Formula  Symmetry  Case  Method  Remark  Result
GeSiN₂O  Cc  +3% biaxial strain in the (010) plane, other dimensions held  DFT (PBEsol)  doubtful  E_strain 20.09 meV atom⁻¹
Cd₆S₃Se₂Te  P31m  +3% uniaxial strain along [1-100], other dimensions held  DFT (LDA)  -  E_strain 5.859 meV atom⁻¹; uniaxial stress (tension positive) 2.292 GPa
ordered Si₀.₅Ge₀.₅  P3m1  +1.5% biaxial strain in the (0001) plane, other dimensions held  Tersoff (force field)  -  E_strain 6.318 meV atom⁻¹; ⟨σ_∥⟩ (tension positive) 3.069 GPa
intermetallic CoAgCu₂  Pmm2  +1.6% uniaxial strain along [001], other dimensions held  EAM (force field)  -  E_strain 1.659 meV atom⁻¹; uniaxial stress (tension positive) 2.457 GPa
rubidium aluminate (RbAlO₂)  Fd3̄m  +2.4% biaxial strain in the (001) plane, other dimensions held  PET-OMAD-S (machine-learned potential)  -  E_strain 10.97 meV atom⁻¹; ⟨σ_∥⟩ (tension positive) 4.257 GPa
ZnSnN2  R3m  +1.5% biaxial strain in the (11-20) plane  PBE+D3(BJ)  -  E_strain 4.712 meV atom⁻¹; ⟨σ_∥⟩ (tension positive) 3.561 GPa
nickelous oxide (NiO)  R3̄m  +3.6% shear strain between [1-100] and [0001]  CHGNet 0.3.0 (machine-learned potential)  -  E_strain 2.431 meV atom⁻¹; shear component of the stress tensor 2.360 GPa
potassium thallium chromium fluoride (KTlCr₂F₆)  Fm3̄m  +3% biaxial strain in the (001) plane  MACE-MPA-0 (machine-learned potential)  doubtful: this method may have relaxed the cell to another structure than the given one  E_strain -18.35 meV atom⁻¹; ⟨σ_∥⟩ (tension positive) 0.035 GPa
barium titanium tin oxide (Ba₂TiSnO₆)  P4/mmm  +1% uniaxial strain along [001]  DFT (r2SCAN)  -  E_strain 0.891 meV atom⁻¹; uniaxial stress (tension positive) 2.366 GPa
Nb₄TiCN₄  C2/m  +2% uniaxial strain along [100]  PET-OMat-S (machine-learned potential)  -  E_strain 3.544 meV atom⁻¹; uniaxial stress (tension positive) 5.101 GPa
zinc germanium dinitride (ZnGeN₂)  R3m  +1% uniaxial strain along [0001]  PET-OMAD-S+D3(BJ) (machine-learned potential)  -  E_strain 0.935 meV atom⁻¹; uniaxial stress (tension positive) 2.726 GPa
GeSi5N8  I-4  +1.5% biaxial strain in the (100) plane  GFN1-xTB (tight binding)  -  E_strain 4.154 meV atom⁻¹; ⟨σ_∥⟩ (tension positive) 4.144 GPa